Simulation summary

Task: estimate the PBEsol result for Bi_Te in cubic KHgTlTe [#216] (site fraction 1/8).
Answer: total spin moment per cell 0.999 Bohr magnetons and largest local magnetic moment (spin contribution) 0.238 Bohr magnetons

Task: estimate the LDA result for As_Si (next to 2 C) in tetragonal Si4C [#141] (site fraction 1/40).
Answer: mean density of states in a window of roughly ±0.4 eV centred on EF 0.141 states/eV per atom

Task: estimate the HISS result for Au_Pd in hexagonal Zr2PdAl3 [#194] (site fraction 1/6).
Answer: mean density of states in a window of roughly ±0.4 eV centred on EF 0.606 states/eV per atom

Q: What does r2SCAN+D3(BJ) give for Te_S in rhombohedral GaS [#166] (site fraction 1/26)?
A: The unit cell dimension a is 3.605 angstrom, the lattice parameter c is 23.47 angstrom, the mean distance between the dopant and its 3 nearest neighbours is 2.597 angstrom and the per-atom volume change ΔV/V0 is 1.966 %.

Q: What does EAM (force field) give for triclinic CoPt4Cu5 [#2]?
A: The isotropic shear modulus μ (Hill approximation) is 48.02 GPa, the modulus of elasticity (Hill average) is 132.3 GPa, the Poisson's ratio (Hill) is 0.378, the longitudinal sound speed in the polycrystalline material is 3.967 km/s, the polycrystalline shear wave velocity is 1.760 km/s and the elastic Debye temperature θD is 255.5 K.

Q: What does LDA give for v_S× (next to 3 Be and 1 Zn) in rhombohedral Be2Zn3S3Se2 [#160] (40-atom supercell, referenced to the pure elements) (remark: doubtful: it includes the strain energy of another functional's geometry)?
A: The defect formation energy is 4.8 eV.

Q: What does r2SCAN+rVV10 give for Bi2Sb2Ga2Te9 [C2/m]?
A: The mean density of states in a window of roughly ±0.4 eV centred on EF is 0.176 states/eV per atom.

Task: estimate the PBEsol result for Cu_Pd in tetragonal Pd4NiAlP [#123] (site fraction 1/16).
Answer: mean density of states in a window of roughly ±0.4 eV centred on EF 0.277 states/eV per atom

Q: What does r2SCAN+SOC give for a tetragonal Pd5Cu4(101) slab [#139] (13.4 Å thick film)?
A: The WF is 4.9 eV.

Task: estimate the WC result for a hexagonal Co4PdNi(11-20) slab [#187] (5.1 Å thick film) (remark: doubtful).
Answer: spin polarization ratio near the Fermi energy -78.43 %

Q: What does r2SCAN give for a tetragonal LuPb2(001) slab [#139] (11.0 Å thick film)?
A: The WF is 4.4 eV.

Q: What does r2SCAN+D3(BJ) give for a monoclinic Zr2Te(100) slab [#12] (15.2 Å thick film)?
A: The γ_surf is 1.1 J/m^2.

Q: What does BEEF-vdW give for tetragonal Mn8Co10NiPd [#139] (remark: doubtful: it includes the strain energy of another functional's geometry)?
A: The E_form is 0.0 eV per atom.

Q: What does PBE0 give for Lu_Sc (next to 6 C) in rhombohedral ScAl2CNO [#166] (site fraction 1/6)?
A: The calculated width of the largest electronic gap close to EF is 1.647 eV and the calculated E_gap (HOMO-LUMO) is 1.647 eV.

Task: estimate the r2SCAN+D3(BJ) result for Va_Nb× (site 4 of 5) in tetragonal Nb14VPt [#123] (32-atom supercell, referenced to the pure elements).
Answer: defect formation energy 3.4 eV

Q: What does r2SCAN+D3(BJ) give for In_Ta in 3R-TaSe2 (doped with 8.33% indium) (remark: doubtful: the cells may differ in a second way, such as a distortion that only some of them made, so their differences needn't come from the stated change)?
A: The mean density of states in a window of roughly ±0.4 eV centred on EF is 0.461 states/eV per atom.

Q: What does HSE06 give for a tetragonal LiScF4(001) slab [#88] (10.0 Å thick film)?
A: The calculated direct band gap is 8.512 eV.

Task: estimate the HSE06 result for an orthorhombic CaYPt2(110) slab [#38] (10.0 Å thick film).
Answer: mean density of states in a window of roughly ±0.2 eV centred on EF 0.397 states/eV per atom

Task: estimate the mTASK result for a monoclinic Ir2Co5(001) slab [#12] (5.6 Å thick film).
Answer: WF 4.0 eV

Q: What does PBEsol give for a (11-20)-oriented slab of TiV2C2 (thickness: approx. 7 Å, indexing: ordered cell)?
A: The mean density of states in a window of roughly ±0.2 eV centred on EF is 0.675 states/eV per atom.

Q: What does vdW-DF3-opt1 give for orthorhombic ZrTi2VSi8 [#38]?
A: The mean density of states in a window of roughly ±0.4 eV centred on EF is 0.407 states/eV per atom.

Task: estimate the r2SCAN result for v_Rh× in tetragonal LaRh4Ge2 [#136] (28-atom host supercell).
Answer: average displacement of first-nearest-neighbor atoms away from the defect site -0.017 angstrom and max. displacement of host atoms 0.074 angstrom

Task: estimate the HSE06 result for trigonal BaCa2MgSnSiO8 [#143].
Answer: calculated density 4.531 g/cm³, mean nearest-neighbour distance 1.931 angstrom, unit cell dimension a 5.570 angstrom, lattice parameter c 7.046 angstrom, avg. distance from Si to its 4 NNs 1.650 angstrom and avg. distance from Sn to its 4 NNs 1.923 angstrom

Q: What does PBEsol give for Ta_Ir× in tetragonal TaIrCo6 [#123] (32-atom supercell, referenced to the pure elements)?
A: The defect formation energy is -1.5 eV.

Task: estimate the r2SCAN result for the (010) surface of CaLaAgTe3 [P21/m] (10.8 Å film).
Answer: ionization energy 5.0 eV

Task: estimate the PBEsol result for monoclinic Be2HgZnSe4 [#8].
Answer: directionally averaged hole effective mass (harmonic mean) 0.262 mₑ

Task: estimate the PBEsol result for cubic MgZrCo2 [#225] (remark: without LO-TO splitting).
Answer: ω_max(Γ) 324 cm⁻¹

Q: What does rVV10 give for V substituting for Bi (3-fold site) in laitakarite (Bi4Se3) [R-3m] (1 in 16) (remark: doubtful: the moment doesn't fit the electron count, so bands are partly filled on this k-mesh)?
A: The total spin moment per cell is 2.296 Bohr magnetons and the largest local magnetic moment (spin contribution) is 2.287 Bohr magnetons.

Q: What does r2SCAN give for monoclinic AgSbSeS2 [#8]?
A: The calculated density is 4.834 g/cm³, the mean nearest-neighbour distance is 2.499 angstrom, the unit cell dimension a is 14.63 angstrom, the lattice parameter b is 3.844 angstrom, the lattice parameter c is 9.767 angstrom and the β (conventional cell) is 111.2 deg.

Task: estimate the r2SCAN result for Zn4Sn4AsP5Sb2 [P1].
Answer: directionally averaged hole effective mass (harmonic mean) 0.117 mₑ and mixing energy relative to Zn2Sn2As3Sb and Zn2Sn2P3Sb in the C2 structure -0.479 meV/atom

Task: estimate the HSE06 result for tetragonal Pd6AgSb [#123].
Answer: mean density of states in a window of roughly ±0.4 eV centred on EF 0.501 states/eV per atom

Task: estimate the r2SCAN result for monoclinic BaAu2SnSe2S2 [#5].
Answer: calculated band gap 1.2 eV